hydroxylated w-ZnO(0001) with a bridging OH coverage of 5.6 nm⁻², surface O atom (bonded to 2 H and Zn; donating 2 H bonds to O; 0.6 Å above the adsorbate-free surface's top heavy atom) beside reacted SiMe3Cl (split into C3H9Si (on O) and Cl (on Zn)), adsorbed at a surface density of 0.92 × 10¹⁴ per cm² by r²SCAN ΔSCF on r²SCAN+rVV10 geometries (remark: its lab check passed, but had no case like this; the slab has an unscreened polarization field; other products may be lower) → final-state (screening) part of the O 1s shift (relative to the substrate's own line) 1.69 eV